Simulation summary

With DFT (PBEsol), we obtain for Pb diffusion along the Σ5 (310)[001] symmetric tilt grain boundary in fcc Rh (remark: the same calculation in r2SCAN missed its lab check) a ΔE_sub of Pb relative to the most stable Pb state there of 0.00 eV, an energy of substitutional Pb paired with an Rh-site vacancy, relative to the lowest-energy Pb state there of 0.67 eV and an excess energy of interstitial or interstitialcy Pb over the most favorable Pb state there of 1.03 eV.